Task: estimate the r2SCAN (Freysoldt) result for an isolated Al impurity in HfO2 at Δμ(O) = −3 eV (remark: Fermi level 2 eV below the conduction edge).
Answer: formation energy 1.21 eV